Computed values

With r2SCAN with half a core hole, we obtain for an O atom (neighbours Ga at 1.85 Å (which has 4 O), In at 2.13 Å (5 O), In at 2.14 Å (5 O)) in a-InGaZnO<sub>4</sub> (low density, 4.75 g/cc) (quenched structure 1, no defects, broadening of 1 eV, energy axis shifted so the ZnO peak matches experiment) (remark: not checked against measurements; a learned potential made the glass) a peak cross-section of the O K-edge absorption (1st of 3 peaks) of 1.16 Mb, a peak cross-section of the O K-edge absorption (2nd of 3 peaks) of 0.69 Mb and a peak cross-section of the O K-edge absorption (3rd of 3 peaks) of 0.77 Mb.